First-principles data

Compound & Space group & Case & Method & Remark & Energy difference E − E(FM start) [meV per Fe atom] \\
\hline
L12 Fe3Pd & - & non-spin-polarized & DFT-r2SCAN & doubtful: it includes the strain energy of another functional's geometry & 1063 \\
orthorhombic BaRbFe4As4 & No. 65 & non-spin-polarized & DFT-r2SCAN & doubtful: it includes the strain energy of another functional's geometry & 168.0 \\
ScBiFe2O6 & R3 & spins alternating (0001) planes & LAK & doubtful: it includes the strain energy of another functional's geometry & -1086 \\
LaBiFe2O6 & R3 & spins alternating (0001) planes & rVV10+U & doubtful: it includes the strain energy of another functional's geometry & -235.9 \\